## second transition state in the aqueous cleavage of the Ga-O bond of Ga(OH)2(H2O)-OZn(OH)(H2O)2 (a cluster model of an oxide of In, Ga, Zn or Sn, such as IGZO or ITO) by HF2⁻, 3 further explicit waters, etchant at 1 mol/L, a path on which the metal first binds the new group; at this point: Ga-O breaks
ωB97M-V/SMD//B3LYP-D4 results
bond order (Wiberg) of the Ga–O linkage to the departing fragment: 0.15
intrinsic atomic orbital (IAO) charge on the Ga center: 1.33 e
IAO partial charge of the leaving oxygen atom: -1.03 e

## first intermediate in the aqueous cleavage of the Ga-O bond of Ga(OH)2(H2O)-OIn(OH)2(H2O) (a cluster model of an oxide of In, Ga, Zn or Sn, such as IGZO or ITO) by HF with H3O⁺, 3 further explicit waters, etchant at 1 mol/L, its parts already together, a path on which the metal first binds the new group; at this point: with the bond whole and a new group other than water on the metal
ωB97M-V/SMD//B3LYP-D4 results
bond order (Wiberg) of the Ga–O linkage to the departing fragment: 0.53
intrinsic atomic orbital (IAO) charge on the Ga center: 1.44 e
IAO partial charge of the leaving oxygen atom: -0.85 e
Wiberg bond index of the newly formed Ga–F bond: 0.59

## intermediate in the aqueous cleavage of the Ga-O bond of Ga(OH)2(H2O)-OZn(OH)(H2O)2 (a cluster model of an oxide of In, Ga, Zn or Sn, such as IGZO or ITO) by H2O2 (keeping its O-O bond), 3 further explicit waters, etchant at 1 mol/L, a path on which the metal first binds the new group; at this point: with the bond whole and a new group other than water on the metal
ωB97M-V/SMD//B3LYP-D4 results
bond order (Wiberg) of the Ga–O linkage to the departing fragment: 0.58
intrinsic atomic orbital (IAO) charge on the Ga center: 1.34 e
IAO partial charge of the leaving oxygen atom: -0.98 e

## intermediate in the aqueous cleavage of the Ga-O bond of Ga(OH)2(H2O)-OGa(OH)2(H2O) (a cluster model of Ga2O3) by acetic acid, 3 further explicit waters, etchant at 1 mol/L, a path on which the metal first binds the new group; at this point: with the bond whole and a new group other than water on the metal
ωB97M-V/SMD//B3LYP-D4 results
bond order (Wiberg) of the Ga–O linkage to the departing fragment: 0.50
intrinsic atomic orbital (IAO) charge on the Ga center: 1.35 e
IAO partial charge of the leaving oxygen atom: -0.83 e